Simulation summary

orthorhombic Ir2CaBaGe6 in Amm2, No. 38, at 12 gigapascals by PBEsol (remark: without LO-TO splitting) → highest zone-center phonon frequency 297 cm-1
orthorhombic Al2AsSbO8 in Cmmm, No. 65 by PBEsol (remark: without LO-TO splitting) → highest zone-center phonon frequency 834 cm-1
rhombohedral Ge3Bi2Se2Te4 in R3m, No. 160 by rVV10 (remark: without LO-TO splitting) → highest zone-center phonon frequency 177 cm-1
NiAs-type PtSn in P63/mmc by HSEsol+SOC (remark: without LO-TO splitting) → highest zone-center phonon frequency 202 cm-1
rhombohedral YInSc3N5 in R3m, No. 160 by PET-OMAD-S (machine-learned potential) (remark: without LO-TO splitting) → highest zone-center phonon frequency 628 cm-1
FrPtF6 in R-3m, +1% biaxial strain in the (0001) plane by HSE03 (remark: doubtful: the run may have ended in a false, metastable or unconverged electronic or spin state; without LO-TO splitting) → highest zone-center phonon frequency 653 cm-1
BaSr2CdTe4 in P2/m by MACE-MPA-0 (machine-learned potential) (remark: without LO-TO splitting) → highest zone-center phonon frequency 140 cm-1
V3N in P6322, on the lattice of W3N by HSE06 (remark: without LO-TO splitting) → highest zone-center phonon frequency 576 cm-1
tetragonal Hg2GeTe4 in I-4, No. 82, under +3.38% shear between [001] and [100] by rev-vdW-DF2 (remark: without LO-TO splitting) → highest zone-center phonon frequency 212 cm-1
cubic TiMg6O8 in Fm-3m, No. 225 by rigid-ion Morse (force field) (remark: without LO-TO splitting) → highest zone-center phonon frequency 781 cm-1
trigonal V6CN2 in P312, No. 149 by PET-OMAD-S (machine-learned potential) (remark: without LO-TO splitting) → highest zone-center phonon frequency 727 cm-1
orthorhombic Ag2AsS3 in Imm2, No. 44 by PBEsol (remark: without LO-TO splitting) → highest zone-center phonon frequency 356 cm-1